Calculated properties

Crystal	Space group	Case	Functional	Result
cobalt platinum silicide (CoPtSi4)	P4/mmm, No. 123	under 6 GPa pressure	WC	calculated band gap 0.00 eV
intermetallic ZrPdNiGa	F-43m, No. 216	-	HSE06	volume 15.3 Å³ per atom
zinc mercury oxide (ZnHg2O3)	Cc, No. 9	-	GGA-PBEsol	bulk modulus 96 GPa
ZrSn2S2Se4	P3m1	-	rVV10	hole mass (harmonic mean over directions) 0.827 m_e; shear modulus (Hill average) 18.77 GPa; Young's modulus (Hill average) 47.81 GPa; elastic constant C11 104.5 GPa; elastic constant C12 28.17 GPa
zinc antimonide (Zn2Sb)	P63/mmc, No. 194	using the Au2Sb cell parameters	HSE12s	density of states within about 0.2 eV of the Fermi level 0.408 states/eV per atom
intermetallic BaZnCd	C2/m, No. 12	using the BaZnIn cell parameters	HSE06	density of states within about 0.2 eV of the Fermi level 0.575 states/eV per atom
MgZnPb2Br8	C2/m	-1.5% uniaxial strain along [010]	PET-MAD-S 1.6+D3(BJ) (machine-learned potential)	lowest optical phonon at the zone centre (negative if imaginary) 30.61 cm⁻¹
intermetallic Zr2TiRh9	P-3m1, No. 164	-	PET-OMAD-S (machine-learned potential)	formation energy -0.68 eV per atom